DFT results

Ti2VSi2 (P4/mbm), +1% uniaxial strain along [110]; DFT (r2SCAN); mean density of states in a window of roughly ±0.2 eV centred on EF: 0.501 states/eV per atom; strain energy Es: 1.299 meV per atom; σ_uniaxial (tensile > 0): 2.732 GPa
stannite-type CuMn2InSe4 (I-42m, No. 121); PBEsol+DMFT; maximum PM-phase persistent d-shell moment: 4.809 Bohr magnetons; largest unscreened (instantaneous) d-shell local moment: 4.829 Bohr magnetons
Ca3Pd6SnPb2 (Immm, No. 71); DFT (PBEsol); mass per unit volume: 9.347 g/cm3; mean distance to the closest neighbouring atom: 2.846 Å; a-axis lattice constant: 4.756 Å; unit-cell parameter b: 6.768 Å; c-axis lattice parameter: 14.26 Å; average bond length from Sn to its 6 closest atoms: 2.799 Å
Ta3Sn (Pm-3n, No. 223), uniaxial strain ε = -1.5% along [111]; DFT (LDA); mean density of states in a window of roughly ±0.2 eV centred on EF: 1.105 states/eV per atom
Ge (R-3m, No. 166); DFT (r2SCAN); a-axis lattice constant: 3.734 Å; c-axis lattice parameter: 9.567 Å; mass per unit volume: 6.265 g/cm3; mean distance to the closest neighbouring atom: 2.681 Å; average bond length from Ge to its 3 closest atoms: 2.681 Å [experiment: Ge (fcc, Fd-3m): density = 5.32 g/cm³ (293 K)]
CsNaS (P-6m2, No. 187); vdW-DF-cx; E_f: -1.27 eV per atom
VMo3Cu4Al4 (I4mm); vdW-DF-cx (remark: doubtful: it includes the strain energy of another functional's geometry); E_f: -0.15 eV per atom
FrInTe2 (P63/mmc); MS0; average volume per atom: 38.7 Å^3/atom
La2Ge2Se (R-3m); DFT (LDA); frequency of the lowest Γ-point optical mode (negative values denote imaginary frequencies): 95.87 1/cm
W5Ru3 (Pm, No. 6); DFT (PBEsol); frequency of the lowest Γ-point optical mode (negative values denote imaginary frequencies): 80.34 1/cm
LiCa2AgI6 (R3, No. 146); DFT (r2SCAN); E_f: -1.56 eV per atom
Ta4GaAlC2 (P-6m2); DFT (PBEsol); electrical resistivity at 300 K: 16.1 μΩ cm
RbHS (R3m, No. 160), using the CsHS cell parameters; DFT (r2SCAN); calculated minimum direct band gap: 3.337 eV
Au3Cu (I4/mmm, No. 139), biaxially strained by -1.2% in the (100) plane; PET-OMAD-S (machine-learned potential) (remark: without LO-TO splitting); highest-frequency Γ mode without LO–TO splitting: 167 1/cm
BaHfV2O8 (P-3m1); DSH; calculated minimum direct band gap: 6.376 eV
HfZr3Nb2N6 (P-6m2, No. 187); r2SCAN+SOC; average volume per atom: 11.5 Å^3/atom
BaPdAlSi2 (I-4m2), on the lattice of CaPdAlSi2; BEEF-vdW; mean density of states in a window of roughly ±0.2 eV centred on EF: 0.252 states/eV per atom
Li2Hg2PSb (R3m, No. 160); DFT (PBEsol); frequency of the lowest Γ-point optical mode (negative values denote imaginary frequencies): 28.23 1/cm
WPtCu (P4/nmm, No. 129); LAK (remark: doubtful: it includes the strain energy of another functional's geometry); E_f: -0.12 eV per atom
Zr3CuZn2 (P4/mmm, No. 123); AM05; E_f: -0.22 eV per atom
BaSrPb4Te6 (C2/m, No. 12), uniaxial strain ε = -1.2% along [010]; PET-OMAD-S (machine-learned potential); average volume per atom: 35.3 Å^3/atom
SrCu2Si2 (I4/mmm); WC (remark: doubtful: it includes the strain energy of another functional's geometry); E_f: -0.40 eV per atom
K2Na2SSe (P4mm, No. 99); PET-OMAD-S (machine-learned potential); average volume per atom: 26.9 Å^3/atom
SrAl2C2 (P-3m1, No. 164); DFT (PBEsol); me*: 0.34 mₑ
Sc2ZrN3 (Immm, No. 71), uniaxial strain ε = -0.5% along [010]; SevenNet-l3i5 (machine-learned potential); frequency of the lowest Γ-point optical mode (negative values denote imaginary frequencies): 168.0 1/cm
CdSnO3 (Cmcm, No. 63), using the SrSnO3 cell parameters; DFT (r2SCAN); frequency of the lowest Γ-point optical mode (negative values denote imaginary frequencies): 19.66 1/cm
Mg2CdZnO4 (R-3m, No. 166); N12 (remark: without LO-TO splitting); highest-frequency Γ mode without LO–TO splitting: 610 1/cm
ZrHf2SSe5 (P3m1, No. 156), uniaxial strain ε = -0.5% along [11-20]; r2SCAN+rVV10; a-axis lattice constant: 3.744 Å; c-axis lattice parameter: 18.45 Å; mass per unit volume: 6.507 g/cm3; mean distance to the closest neighbouring atom: 2.645 Å; minimum first-shell coordination distance d_min of Se: 2.664 Å; d_max from Se to its first coordination shell: 2.700 Å
YMoGe (P4/nmm, No. 129); LDA (VWN); calculated band-gap energy: 0.00 eV
NaCl-type InP, uniaxial strain ∥ [111]: -2.25%, transverse dimensions constant; GFN1-xTB (tight binding); frequency of the lowest Γ-point optical mode (negative values denote imaginary frequencies): 247.8 1/cm
MoNbAl2 (P4/mmm, No. 123); MS1; mean density of states in a window of roughly ±0.2 eV centred on EF: 0.597 states/eV per atom; average electron speed at the Fermi level: 5.714 10⁵ m/s
InGa2AlSb2As2 (Cm, No. 8), uniaxial strain ε = -1% along [001]; hybrid DFT (HSE06); average volume per atom: 27.1 Å^3/atom